Computed values

| crystal | space group | system | functional | remark | result |
|---|---|---|---|---|---|
| tetragonal ordered Mg0.5Zn0.5Se | P-4m2, #115 | Co_i defect, alloy with ordered site occupancies | DD-RSH-CAM | a lower state may be missing; less sure for a partly filled d or f shell; this method missed its lab check | trap level Et − Ev (2+/+) 2.38 eV; trap depth Ec − Et (2+/+) 1.37 eV |
| rhombohedral LaAlO3 | - | Co_Al defect | r2SCAN with HSE06 band edges | not converged with the cell's size; less sure for a partly filled d or f shell; r2SCAN misplaces the host's 4f levels; the host's gap may be too narrow; this method missed its lab check | trap level Et − Ev (2+/+) 0.62 eV; trap depth Ec − Et (2+/+) 4.70 eV |
| monoclinic Ga2O3 | - | Li_Ga-Be_Ga associate, lowest-energy configuration for each charge state | DD-r2SCAN | its two charges lie on unlike sites or axes; not checked against measurements | acceptor ionization energy (0/-) 1.98 eV; rate of change with pressure of ET − EV for the (0/-1) level 7 meV/GPa; ∂(E_CBM − ε(0/-1))/∂P 38 meV/GPa |
| tetragonal ordered Ga0.5Al0.5Sb | P-4m2, #115 | Ca_Al defect, alloy with ordered site occupancies | HSE06 hybrid DFT | spin-orbit coupling matters here, and is left out; may be too deep; not checked against measurements | acceptor ionization energy (0/-) 0.17 eV; trap depth Ec − Et (0/-) 0.92 eV |
| Ir atom inserted into amorphous GeS2 | - | mean of per-cell minimum-energy sites | HSE06 on r2SCAN geometries | not checked against measurements; a learned potential made the glass; the guest binds to a flaw of the glass in some cells | trap level Et − Ev (+/0) 0.76 eV; acceptor ionization energy (0/-) 0.96 eV |
| monoclinic InGaZnO4 | P2/m, #10 | V_Ga-W_In associate, cation-ordered structure, In site coordinated by 6 O, average distance 2.19 Å, total magnetic moment 1 μB for q = +1 and 0 μB for q = 0, metastable configuration for q = +1 | r2SCAN meta-GGA | the same atoms are lower as another defect; this method missed its lab check | trap level Et − Ev (+/0) 0.28 eV; donor ionization energy (+/0) 1.51 eV |
| monoclinic As2Se3 | - | Au_As defect, 4e position, CN = 3 (Se), average neighbour distance 2.43 Å | G0W0@r2SCAN + r2SCAN+rVV10 relaxation energies | spin-orbit coupling matters here, and is left out; less sure for a partly filled d or f shell; a charge may not be stable; a lower state may be missing; not converged with the cell's size; not checked against measurements | trap level Et − Ev (2+/+) 0.38 eV |
| rutile SnO2 | P4_2/mnm, #136 | Os_Sn defect, lowest-energy configuration for each charge state | DD-r2SCAN | not checked against measurements | trap level Et − Ev (+/0) 2.75 eV; rate of change with pressure of ET − EV for the (+1/0) level 7 meV/GPa; ∂(E_CBM − ε(+1/0))/∂P 47 meV/GPa |
| an extra Pt atom in amorphous Si3N4 | - | mean over cells' lowest sites | PBEsol on r2SCAN geometries | not checked against measurements; a learned potential made the glass; the guest binds to a flaw of the glass in some cells | trap level Et − Ev (2+/0) 0.54 eV |
| an extra Ge atom in amorphous TiO2 | - | mean over cells' lowest sites | PBEsol on r2SCAN geometries | not checked against measurements; a learned potential made the glass; a charge between them is left out, as it didn't stay on the guest | trap level Et − Ev (4+/2+) 2.06 eV |
| cubic ZnS | - | S_Zn defect, net spin moment: 0 μB for charge 0, 1 μB for charge -1 | DD-r2SCAN | - | acceptor ionization energy (0/-) 2.10 eV; trap depth Ec − Et (0/-) 1.84 eV |
| β-SiC | - | B_C-Al_Si associate, lowest-energy configuration for each charge state | r2SCAN meta-GGA | not checked against measurements | acceptor ionization energy (0/-) 0.65 eV; rate of change with pressure of ET − EV for the (0/-1) level 1 meV/GPa; ∂(E_CBM − ε(0/-1))/∂P -4 meV/GPa |
| Al8SbAs7 | F-43m | interstitial C, an ordered alloy | DD-RSH-CAM | a lower state may be missing; this method missed its lab check | trap level Et − Ev (+/0) 0.39 eV; donor ionization energy (+/0) 1.39 eV |
| w-InN | - | Pb_In defect | r2SCAN with HSE06 band edges + a hydrogenic model with r2SCAN's band mass | an unsure finite-size correction; spin-orbit coupling matters here, and is left out; this method missed its lab check | trap level Et − Ev (+/0) 0.67 eV; donor ionization energy (+/0) 0.01 eV |
| alpha-quartz SiO2 | - | V_O-V_O associate, spin magnetic moments of 0 and 1 μB in charge states 0 and -1, respectively, metastable in charge state 0 | DD-r2SCAN | - | acceptor ionization energy (0/-) 8.65 eV; trap depth Ec − Et (0/-) 1.93 eV |
| cubic Y2O3 | Ia-3 | Sb on Y's site, on the Y site with 6 O neighbours at a mean 2.28 Å, net spin 1 μB at charge +1 and 0 μB at charge 0 | r2SCAN meta-GGA | one charge is never the lowest (negative U); this method missed its lab check | trap level Et − Ev (+/0) 1.97 eV; donor ionization energy (+/0) 2.70 eV |